DFT results

Formula & Symmetry & System & Method & Result \\
\hline
zinc-blende ZnPo & - & (110) facet, 6.7 Å film & r²SCAN+D3(BJ)-ATM+SOC & E_vac − E_VBM 4.55 eV \\
In7GaSe7S & Pm, #6 & neutral oxygen interstitial defect (O(i)), 32-atom cell & r²SCAN+D3(BJ) & maximum atomic displacement in the host lattice 0.623 Å \\